Calculated properties

crystal, system, functional, remark, result
"thermal ALD of ZrAl3 on Al-terminated D023-ZrAl3(110) from Zr(N(CH3)2)4, then AlCl3, then H2", "doses: 10 Pa for 2 s then 100 Pa for 10 s then 100 Pa for 10 s, with 5 s purges", a mean-field microkinetic model on rev-vdW-DF2 (worse than guessing on published processes), "this model missed its lab check; growth from the precursor alone may be false; the model has no sink for the precursor's carbon, so any that stays limits growth; some by-products' volatility is assumed; saturation is unsure, as dense layers rebuild the surface; no growth of ZrAl3, with solid ZrC favoured; that may be false, as this functional puts deposition too far uphill", net Al growth per cycle (200 °C) -0.0087 atoms/nm²; net Zr growth per cycle (200 °C) 0.00 atoms/nm²
"thermal ALD of Ni2Al3 on Al-terminated Ni2Al3(10-11) from NiCp2, then Al(N(CH3)2)3, then H2", "doses: 10 Pa for 2 s then 100 Pa for 10 s then 100 Pa for 10 s, with 5 s purges", a mean-field microkinetic model on r2SCAN+rVV10//rev-vdW-DF2 (worse than guessing on published processes), "this model missed its lab check; the model has no sink for the precursor's carbon, so any that stays limits growth; saturation is unsure, as dense layers rebuild the surface; no growth of Ni2Al3, with solid C favoured; that may be false, as this functional puts deposition too far uphill", net Al growth per cycle (200 °C) 0.00 atoms/nm²; net Ni growth per cycle (200 °C) 0.00 atoms/nm²